compound & space group & method & plasma frequency [eV] & rms Fermi velocity [×10⁵ m/s] & resistivity times mean free path [×10⁻¹⁶ Ω m²] & lowest plasma frequency [eV] & highest plasma frequency [eV] & resistivity times mean free path along best axis [×10⁻¹⁶ Ω m²] \\
\hline
LaCu2Al5 & Immm, no. 71 & r2SCAN meta-GGA & 4.18 & 6.43 & 19.2 & 3.80 & 4.60 & 16.5 \\